crystal	symmetry	case	theory	remark	result
Ga3O3(PO4)	R3m	O vacancy, site 9b at 0.23 0.77 0.2	r2SCAN with HSE06 band edges	further charges may be stable	transition level above valence band (+2/0) 3.12 eV; transition level below conduction band (+2/0) 2.31 eV
CaAl2Si2-type BaMg2As2	P-3m1	Mg on Ba's site	DD-RSH-CAM	further charges may be stable	transition level above valence band (+2/0) 0.09 eV; transition level below conduction band (+2/0) 1.74 eV
Mg2SeS	P3m1	interstitial H	r2SCAN with HSE06 band edges	-	transition level above valence band (+1/-1) 2.29 eV; transition level below conduction band (+1/-1) 1.56 eV
monoclinic As₃Sr₂Zn₂	No. 12	sulfur-for-arsenic substitution (S_{As}), 4i Wyckoff site with reduced coordinates (0.35, 0, 0.71)	DD-RSH-CAM	-	transition level above valence band (+1/0) 0.67 eV; transition level below conduction band (+1/0) 0.01 eV
orthorhombic Be₂N₃P	No. 36	native nitrogen interstitial (Nᵢ)	r2SCAN with HSE06 band edges	-	transition level above valence band (-1/-3) 5.69 eV; transition level below conduction band (-1/-3) 0.64 eV
rhombohedral Ag₂Cd₃P₁₀	No. 160	silicon-for-phosphorus substitution (Si_{P}), site at 0 0 0.53, multiplicity 3, Wyckoff letter a	r2SCAN with HSE06 band edges	-	transition level above valence band (0/-1) 0.58 eV; transition level below conduction band (0/-1) 0.95 eV
monoclinic Au₃P₇Sn	No. 11	tin vacancy defect (Vac_{Sn})	r2SCAN with HSE06 band edges	further charges may be stable	transition level above valence band (-3/-4) 0.39 eV; transition level below conduction band (-3/-4) 0.08 eV
α-AsBiO₄	-	hydrogen in an interstitial position (Hᵢ)	r2SCAN with HSE06 band edges	-	transition level above valence band (+1/-1) 3.53 eV; transition level below conduction band (+1/-1) 1.29 eV
monoclinic Cu₂GeS₃	No. 9	copper-on-germanium antisite (Cu_{Ge})	DD-RSH-CAM	further charges may be stable	transition level above valence band (-1/-2) 1.06 eV; transition level below conduction band (-1/-2) 0.44 eV
ZnIn2SnP4	I-42m	Zr on In's site	DD-RSH-CAM	further charges may be stable	transition level above valence band (+1/0) 1.22 eV; transition level below conduction band (+1/0) 0.30 eV
cubic O₈Sr₆Zr	No. 225	niobium-for-zirconium substitution (Nb_{Zr})	DD-RSH-CAM	-	transition level above valence band (+1/0) 5.36 eV; transition level below conduction band (+1/0) 1.56 eV; transition level above valence band (0/-1) 6.17 eV; transition level below conduction band (0/-1) 0.75 eV; transition level above valence band (-1/-2) 6.59 eV; transition level below conduction band (-1/-2) 0.33 eV
hexagonal CrSi₂	-	nitrogen-for-silicon substitution (N_{Si})	r2SCAN with HSE06 band edges	further charges may be stable	transition level above valence band (-1/-3) 0.56 eV; transition level below conduction band (-1/-3) 0.81 eV